First-principles data

monoclinic InB2NSb2 [Cm] / revTPSS (remark: doubtful: it includes the strain energy of another functional's geometry) / energy of formation 0.22 eV per atom
monoclinic B5N2Sb2As [Cm] / DFT-r2SCAN / energy of formation 0.37 eV per atom